According to HSE06-D3(BJ)//r2SCAN+rVV10, the etch step (*O)2Si(OH)2 + H3PO4(g) → (*O)Si(OH)2(OPO(OH)2) + *OH (H3PO4 breaking the Si-O back bond; once the site has reacted with 1 H2O) on amorphous SiO2 surface with a coverage of 4.1 OH/nm² (four-coordinate Si site, Si-O = 1.61/1.63/1.63/1.63 Å in the initial state, 1.63 Å bond dissociates, 1.45 nm² periodic cell) (remark: one patch of a glass that a learned potential made; one site of one small amorphous model; the surface is metastable, as it has a lower form) has a theoretical thin-slab energy gap before the reaction step, taking surface states into account of 7.39 eV, an E_HOMO − E_vac of the slab before reaction of -9.03 eV, an energy of the lowest unoccupied state of the initial slab, referenced to vacuum of -1.64 eV, a theoretical gap between the highest occupied and lowest unoccupied levels of the thin slab at the TS, including surface states of 6.73 eV and a theoretical band gap of the thin slab with adsorbed products, including surface states of 7.33 eV.
According to PBEsol on rescaled r2SCAN geometries, a self-supporting film (orientation (0001), thickness 2.99 nm) of Ru (P63/mmc, hexagonal) (14 atomic planes, ordered array of 7.9 N adatoms per nm² on the upper surface) (remark: this method missed its lab check on elements' work functions) has an average work function of the top and bottom surfaces of 5.51 eV.
According to r2SCAN, a Si atom occupying an O lattice site in alpha-Ga2O3 (R-3c, rhombohedral) has a r_min(Si–O), charge state q = +6 of 1.78 Å, an off-center displacement of Si (charge state +6) of 2.05 Å, a r_min(Si–O), charge state q = +4 of 1.76 Å, an off-center displacement of Si (charge state +4) of 2.15 Å, a r_min(Si–O), charge state q = +2 of 1.71 Å and an off-center displacement of Si (charge state +2) of 1.25 Å.
At the LDA on r2SCAN+rVV10 geometries level, bulk tetragonal (P42/nmc) HfO2 (remark: not checked against measurements) shows a total energy relative to the bulk m-phase (P21/c) of 114.6 meV per cation.
At the r2SCAN level, a Zn atom (neighbours O at 1.91, 1.94, 2.21 and 2.21 Å; nearest metal Zn at 2.81 Å; 2.09 Å from the defect) at an O vacancy (charge +1; the missing O was bonded to 4 Zn; nearest metals Zn at 2.0 Å, Zn at 2.0 Å, Zn at 2.1 Å, Zn at 2.2 Å and Zn at 2.8 Å) in amorphous Ga-Zn oxide (Ga:Zn = 1:5) (remark: a learned potential made the glass; it may ionize in a larger cell; this form is never the stable one in HSE06) shows a l = 0 component of the spin population in the atom's PAW augmentation sphere of 0.022 electrons, a p component of the local spin magnetization in the PAW sphere of 0.019 electrons and a nd↑ − nd↓ in the atom's PAW sphere of 0.011 electrons.
At the r2SCAN level, F on O's site in amorphous In-Ga-Zn oxide (In:Ga:Zn = 1:1:2) (at an O site originally bonded to Zn at 1.92 Å, Zn at 1.95 Å, In at 2.11 Å) (remark: a learned potential made the glass; not checked against measurements; one site in one model; in a larger cell the conduction band may take its electrons; includes a lasting rearrangement of the glass) shows a (1+/1-) transition level below the conduction band of -0.56 eV.
At the scalar-relativistic MP2 level, an isolated pair of neutral Ca and Sr atoms (lowest electronic state found, spin-unrestricted) (remark: unlike r2SCAN's) shows a difference between the numbers of majority- and minority-spin electrons at 0.9 Å of 0.00, a difference between the numbers of majority- and minority-spin electrons at 1.2 Å of 2, a difference between the numbers of majority- and minority-spin electrons at 2.6 Å of 0.00 and a difference between the numbers of majority- and minority-spin electrons at 2.8 Å of 0.00.
At the PBEsol ΔSCF on r2SCAN+rVV10 geometries level, a surface Zr atom (bonded to 6 O, and to Cl of the adsorbate; 1.3 Å below the adsorbate-free surface's top heavy atom) beside reacted HCl (split into Cl (on Zr) and H (on O)) on pristine (-111) facet of m-ZrO2 (0.75 nm⁻² coverage) (remark: its lab check passed, but had no case like this; other products may be lower; less sure for a transition metal in a compound) shows a ΔEB(Zr 3d5/2) relative to the substrate line of 0.06 eV.
According to LDA, wurtzite GaN containing 12.5 at.% scandium relative to total cations (unstressed, one Ga42Sc6N48 SQS, uniform polarity inversion across the flat-layer hexagonal state) (remark: the same calculation in r2SCAN+rVV10 missed its lab check; real films switch at far lower fields) has an intrinsic coercive field from max. dE/dP along the path, forward switching of 32.7 MV/cm and a backward-switching intrinsic Ec, from the steepest gradient of the energy–polarization path of 32.7 MV/cm.
At the rev-vdW-DF2 level, the dissociation of adsorbed COOH into adsorbed CO2 and H on Rh(111) (remark: this method missed its lab check) shows an ETS − EIS, with the adsorbed reactant as initial state of 0.96 eV.
At the B2GP-PLYP-D3(BJ)//ωB97X-D3(BJ) level, the gas-phase dissociative electron attachment e⁻ + borazine → H5B3N3⁻ (SMILES [B]1NBNBN1) + H (remark: not checked against measurements) shows a reaction threshold energy from thermochemistry at 0 K of 4.39 eV.
At the HSE06 on r2SCAN geometries level, an O atom (bonded to 3 In; 3.11 Å from the defect) at interstitial H (charge -1; as H on metal; nearest metals In at 1.8 Å, Zn at 1.8 Å, In at 3.0 Å, Zn at 3.1 Å and Zn at 3.2 Å) in amorphous 2:1:2 indium-gallium-zinc oxide (remark: such values missed their lab check; a learned potential made the glass; usually not the lowest form at this charge) shows an oxygen-17 quadrupolar coupling C_Q of 4.05 MHz.